Simulation summary

trigonal SbBP2 [P3m1, no. 156] (at 3 GPa) was studied in rev-vdW-DF2, where its change in volume equals -8.348 %. Within DFT (PBEsol), CaCdZn2O4 [Amm2] is found to have a hole mass (harmonic mean over directions) of 0.598 m_e. Within PET-OMAD-S (machine-learned potential), cubic RbH [Fm-3m, no. 225] (lattice fixed to that of CsH) is found to have a longitudinal speed of sound in a polycrystal of 2.538 km/s, a transverse speed of sound in a polycrystal of 1.702 km/s and an elastic Debye temperature of 177.0 K. Within GFN1-xTB (tight binding), monoclinic ordered In0.5Ga1.5O3 [Cm, no. 8] ((010) biaxial strain, ε = -0.5%) is found to have a volume of 12.5 Å³ per atom. Within PBE+U, Cs2EuAs5 [Cmc21] is found to have a largest spin moment on one atom of 6.750 μB. Within DFT (PBEsol), rhombohedral CdHgSSe [R3m, no. 160] ((0001) biaxial strain, ε = -3%) is found to have a lowest optical phonon at the zone centre (negative if imaginary) of 25.42 cm⁻¹. Within AM05, hexagonal InAl2N3 [P63mc, no. 186] is found to have a hole mass (harmonic mean over directions) of 0.739 m_e. Within DFT (PBE), hexagonal WNbS2Te2 [P-6m2, no. 187] is found to have a density of states within about 0.2 eV of the Fermi level of 0.692 states/eV per atom. trigonal ordered Ga0.5Al0.5As [P3m1, no. 156] was studied in DFT (PBE), where its bulk modulus equals 64 GPa. orthorhombic ZnCu [Pmma, no. 51] was studied in DFT (PBE) (remark: without LO-TO splitting), where its highest zone-center phonon equals 221 cm⁻¹. Within DFT (PBEsol), smithsonite (ZnCO3) [R-3c] is found to have a computed smallest direct gap of 4.603 eV. monoclinic ordered NiGe0.5Si0.5 [P21/m, no. 11] was studied in MACE-MPA-0 (machine-learned potential), where its volume equals 12.9 Å³ per atom. Experiment gives NaNbO3 (orthorhombic perovskite, Pbcm) a band gap of 3.45 eV. rhombohedral NaNbO3 [R3c, no. 161] was studied in r2SCAN meta-GGA, where its computed band gap equals 3.32 eV. rhombohedral ordered Sn0.125Ge0.75Si0.125 [R3m, no. 160] ((11-20) biaxial strain, ε = +2%) was studied in GFN1-xTB (tight binding), where its density of states within about 0.2 eV of the Fermi level equals 0.062 states/eV per atom, its energy relative to the unstrained cell equals 7.220 meV/atom and its mean in-plane stress, positive in tension equals 2.249 GPa. Within SevenNet-0 (machine-learned potential), Hf2NiCu [Amm2] (-1% biaxial strain in the (001) plane) is found to have a volume of 16.6 Å³ per atom. rhombohedral Bi2PbSnO6 [R-3, no. 148] was studied in DFT (PBEsol), where its electron effective mass equals 0.71 electron masses.